First-principles data

[BEEF-vdW] Fe1 Nb14 Pt1 in P4/mmm, tetragonal, neutral missing Nb atom (VNb) (site 2 of 5), pure-element reservoirs, 32-atom supercell (remark: doubtful: it includes the strain energy of another functional's geometry): ΔEf = 2.7 eV
[PBEsol] As1 P1 U1(100) in P4/nmm, tetragonal, 5.7 Å thick layer: average distance from each atom to its closest neighbor = 2.652 Å, height difference between the highest and lowest nuclei in the film = 3.836 Å, minimum distance between any two atoms = 2.611 Å
[PBEsol] Al4 Ga2 P3 Sb3 in P-4m2, tetragonal, neutral missing Al atom (VAl) (site 2 of 2), pure-element reservoirs, 24-atom supercell: ΔEf = 2.8 eV
[HSE06] In2AlNAs2 in P3m1 (remark: doubtful: it includes the strain energy of another functional's geometry): formation enthalpy = -0.1 eV atom⁻¹